Q: What does DFT (r2SCAN) give for the (100) surface of Cd2SeTe (space group Pmn21) (6.7 Å film)?
A: The ionization potential (IP) is 5.86 eV.

Q: What does DFT (r2SCAN) give for a (112̄0)-oriented rhombohedral InAlO₃ surface (space group R3m) (6.5 Å film)?
A: The ionization potential (IP) is 6.72 eV.

Q: What does r2SCAN+D3(BJ) give for an ultrathin sheet of monoclinic SnSSe (space group P2₁/m) (1 layer)?
A: The ionization potential (IP) is 6.47 eV.

Task: estimate the DFT (PBEsol) result for a (112̄0)-oriented trigonal Ga₂NP surface (space group P3m1) (5.3 Å film).
Answer: ionization potential (IP) 5.42 eV